Formula	Space group	System	Theory	Remark	Phonon-limited resistivity at 300 K [μΩ cm]	expt.
NiAlGe	F-43m	-	DFT (PBEsol)	-	7.1	-
SrNiSnGe2	I4mm, No. 107	-	DFT (r2SCAN)	-	18.3	-
SrPt3Cu2	P6/mmm	-	DFT (PBEsol)	-	22.6	-
WTaPd4	P4/mmm, No. 123	-	DFT (r2SCAN)	-	14.9	-
LaGaAl	Amm2, No. 38	-	DFT (r2SCAN)	-	42.6	-
Sr2PtCuAs2	P-6m2, No. 187	-	DFT (r2SCAN)	doubtful	41.1	-
Zr6GaSi	Pm-3, No. 200	-	DFT (PBEsol)	doubtful	89.5	-
TiNbCu2Si4	P4mm	-	DFT (PBEsol)	-	19.1	-
MoNiSi	Imma	-	DFT (r2SCAN)	-	44.5	-
NiTeSe	Pmn21, No. 31	-	DFT (PBEsol)	-	36.1	-
LuTiSn	P4/nmm, No. 129	-	DFT (r2SCAN)	-	45.9	-
CaPtSiGe2	I4mm, No. 107	-	DFT (PBEsol)	-	20.8	-
HfTiMoPd	F-43m, No. 216	in the unit cell of HfTiMoCu	DFT (r2SCAN)	-	10.8	-
TaW3Mo2	Cmm2, No. 35	-	DFT (r2SCAN)	-	6.4	-
Hf2ZrC2N	I4mm, No. 107	-	DFT (r2SCAN)	-	14.1	-
AlSc3Ru2	P4/mmm, No. 123	-	DFT (r2SCAN)	-	9.9	-
CaPdCu	Imma, No. 74	-	DFT (PBEsol)	-	7.8	-
hcp Pd	P63/mmc, No. 194	-	DFT (PBEsol)	-	14.0	Pd (Fm-3m): resistivity 11 μΩ cm (bulk)
Nb3Cu	Cmmm, No. 65	in the unit cell of Nb3Pd	DFT (PBEsol)	-	22.5	-
SrNiCuZn	R3m, No. 160	-	DFT (PBEsol)	-	12.1	-
LaRu2Al2B	P4/mmm, No. 123	-	DFT (PBEsol)	-	25.9	-
AgAl4	P-6m2, No. 187	-	DFT (r2SCAN)	-	7.0	-
Ti2CAs	P63/mmc, No. 194	-	DFT (PBEsol)	-	26.8	-
Ru7Pt	P-6m2, No. 187	-	DFT (r2SCAN)	-	11.4	-